Computed values

Compound  Theory  Al-H bond length in the transition state (breaking bond) [angstrom]  Magnitude of the imaginary frequency at the transition state in the rigid-slab approximation [1/cm]  Q_ads^TS (Bader, net) [e]  ΔE_ZPE‡ for the forward reaction [eV]
AlH(N(CH3)2)* → Al(N(CH3)2)* + H* on Mo(110)  rev-vdW-DF2  2.23  318  -0.19  -0.02
the reaction AlH2(N(CH3)2)* → AlH(N(CH3)2)* + H* on Al-terminated θ-CuAl2(001)  rev-vdW-DF2  2.69  584  -1.33  -0.06